When ScGeSbTe4 (space group I-4m2, No. 119) (+0.75% biaxial strain in the (001) plane) is calculated with DFT (PBE) (remark: doubtful), the strain energy is 1.341 meV atom⁻¹.
We ran MACE-MPA-0 (machine-learned potential) on MoGeSi (space group P4/mmm, No. 123) (+0.75% biaxial strain in the (001) plane) and found that its strain energy is 2.231 meV atom⁻¹ and its ⟨σ_∥⟩ (tension positive) is 3.201 GPa.
We ran PET-MAD-S 1.6 (machine-learned potential) on SrI2 (space group Pnma, No. 62) (+1.5% uniaxial strain along [100], other dimensions held) and found that its strain energy is 0.839 meV atom⁻¹ and its uniaxial stress σ (positive in tension) is 0.396 GPa.
We ran PET-MAD-S 1.6 (machine-learned potential) on alpha-LiBO2 (-0.5% biaxial strain in the (001) plane) and found that its strain energy is 0.252 meV atom⁻¹ and its ⟨σ_∥⟩ (tension positive) is -0.858 GPa.
When ordered Sn0.0625Si0.4375Ge0.5 (space group Cm, No. 8) (+2.4% biaxial strain in the (100) plane, other dimensions held) is calculated with MACE-MPA-0 (machine-learned potential), the strain energy is 12.64 meV atom⁻¹ and the ⟨σ_∥⟩ (tension positive) is 3.499 GPa.
When a free-standing 2D crystal of PtSe2 (+3% biaxial strain in its plane) is calculated with GFN1-xTB (tight binding), the strain energy is 15.52 meV atom⁻¹ and the avg. in-plane σ_2D (tension > 0) is 1.984 N/m.
We ran PET-MAD-S 1.6+D3(BJ) (machine-learned potential) on GeSi4C7 (space group P-6, No. 174) (+1.5% shear strain between [11-20] and [1-100]) and found that its strain energy is 1.791 meV atom⁻¹ and its shearing stress is 2.739 GPa.
When rutile NiF2 (space group P42/mnm, No. 136) (+0.8% biaxial strain in the (001) plane) is calculated with PET-OMat-S (machine-learned potential), the strain energy is 0.779 meV atom⁻¹ and the ⟨σ_∥⟩ (tension positive) is 1.346 GPa.
We ran PET-MAD-S 1.6 (machine-learned potential) on wurtzite GaP (space group P63mc) (+3% biaxial strain in the (11-20) plane) and found that its strain energy is 19.36 meV atom⁻¹ and its ⟨σ_∥⟩ (tension positive) is 4.926 GPa.
When Sc3YIn2Ga3N9 (space group P31m, No. 157) (-2% uniaxial strain along [1-100]) is calculated with DFT (PBEsol), the strain energy is 3.823 meV atom⁻¹ and the uniaxial stress σ (positive in tension) is -5.551 GPa.
When AuCuAl4 (space group I422, No. 97) (+2% uniaxial strain along [001]) is calculated with EAM (force field), the strain energy is 0.945 meV atom⁻¹ and the uniaxial stress σ (positive in tension) is 0.883 GPa.
When 10H-ZnS (+3% biaxial strain in the (10-10) plane) is calculated with Stillinger-Weber (force field), the strain energy is 10.09 meV atom⁻¹ and the ⟨σ_∥⟩ (tension positive) is 2.804 GPa.